First-principles data

compound; space group; case; functional; electron work function [eV]
yttrium manganese palladium silicide (YMnPdSi2); -; thin film exposing the (100) face, about 8 Å thick, with Re for the outermost Mn; DFT-PBEsol; 4.46
HfV2Ga4; I4/mmm; (101) surface, 8.0 Å film; HSEsol; 4.68
Ag-Cu compound Ag4Cu3; C2/m; (001)-oriented surface, 15.1 Å film; vdW-DF-cx; 4.19
V3Mo2Rh; P4/mmm; (110) surface, 4.3 Å film; r2SCAN+SOC; 4.53